Simulation summary

With DD-r²SCAN, we obtain for Ta on the Si site in zinc-blende Si0.5Ge0.5 (ordered-alloy cell, N↑ − N↓ equivalent to 1 μB with defect charge 0 and 2 μB with defect charge -1) (remark: such values missed their lab check) a spectral width of the emission at T = 0 K (e⁻ capture, initial q = 0) of 0.06 eV and a full width at half maximum of the emission band at 0 K for hole capture at charge -1 of 0.06 eV. Calculations on interstitial C next to interstitial H in diamond cubic Si in Fd-3m (net spin 0 μB at charge +1 and 1 μB at charge 0) with HSE06 hybrid DFT (remark: such values missed their lab check) yield a full width at half maximum of the emission band at 0 K for hole capture at charge 0 of 0.15 eV. Calculations on interstitial Ru in α-aluminum(III) oxide (total spin moment of 1 μB in the +3 charge state and 0 μB in the +2 charge state, with a metastable structure in the +3 charge state) with HISS (remark: such values missed their lab check) yield a spectral width of the emission at T = 0 K (e⁻ capture, initial q = +3) of 0.77 eV and a full width at half maximum of the emission band at 0 K for hole capture at charge +2 of 0.76 eV. With HISS, we obtain for S on the O site in monoclinic hafnium(IV) oxide (O site type: 3 × Hf at mean 2.08 Å, spin polarization 0 μB at q = 0 and 1 μB at q = -1) (remark: the host also self-traps holes; such values missed their lab check) a full width at half maximum of the emission band at 0 K for hole capture at charge -1 of 0.53 eV.